Computed values

Sr3LaBiSe3 (I-43m) by DFT-r2SCAN -> volume 32.6 Å³ per atom
(211)-oriented La$_{2}$TiVO$_{6}$ surface (P2$_{1}$/c, #14) by DFT-r2SCAN -> surface energy 1.32 J/m²